First-principles data

| Crystal | Space group | Functional | Result |
|---|---|---|---|
| In₈Sr₃ | Immm | r²SCAN | mean Bader basin volume (Sr) 22.6 Å³; mean Bader basin volume (In) 33.8 Å³ |
| Al₄Au₃PdY₂ | P4̄m2 | r²SCAN | mean Bader basin volume (Y) 16.3 Å³; mean Bader basin volume (Pd) 25.1 Å³; mean Bader basin volume (Au) 33.4 Å³; mean Bader basin volume (Al) 8.4 Å³ |
| Ba2IrTaO6 | Fm-3m | r²SCAN | mean Bader basin volume (Ba) 20.8 Å³; mean Bader basin volume (Ir) 12.9 Å³; mean Bader basin volume (Ta) 8.9 Å³; mean Bader basin volume (O) 11.7 Å³ |
| InSnMoO6 | P42nm | r2SCAN+U | mean Bader basin volume (In) 11.4 Å³; mean Bader basin volume (Sn) 10.1 Å³; mean Bader basin volume (Mo) 9.5 Å³; mean Bader basin volume (O) 12.9 Å³ |
| CuNiZn₅ | P4/mmm | r²SCAN | mean Bader basin volume (Ni) 13.5 Å³; mean Bader basin volume (Cu) 14.5 Å³; mean Bader basin volume (Zn) 13.7 Å³ |
| PtRh₆Sn | C2/m | r²SCAN | mean Bader basin volume (Rh) 14.5 Å³; mean Bader basin volume (Pt) 16.0 Å³; mean Bader basin volume (Sn) 14.0 Å³ |
| AlN₂V₄Zn | P6̄m2 | r²SCAN | mean Bader basin volume (V) 10.4 Å³; mean Bader basin volume (Zn) 16.6 Å³; mean Bader basin volume (Al) 15.8 Å³; mean Bader basin volume (N) 9.5 Å³ |
| AsCl₂Hg₂ | C2/m | r2SCAN+rVV10 | mean Bader basin volume (Hg) 24.9 Å³; mean Bader basin volume (As) 22.2 Å³; mean Bader basin volume (Cl) 27.4 Å³ |